{"compound": "the Ni vacancy on Al-terminated D513 Ni2Al3(10-11)", "system": "ideal cut, lowest-energy termination", "method": "RPBE", "remark": "the same calculation in r2SCAN missed its lab check on pure metals' adatoms; a lower path may exist; may not be converged with the cell's size", "migration barrier (along [010]) [eV]": 1.62, "activation energy of diffusion, formation plus migration (along [010], stoichiometric crystal at 300 °C) [eV]": 1.94, "migration barrier counted from the lowest metastable state on its path (along [010]) [eV]": 1.58}